{"compound": "monoclinic YScInN₃", "space_group": "C2/m, #12", "system": "71% unlike-species pairs, C2/m ordering", "method": "DFT-PBEsol", "relative energy taking the C2/m atomic ordering with 57% unlike-species pairs as zero [meV per atom]": 12.53}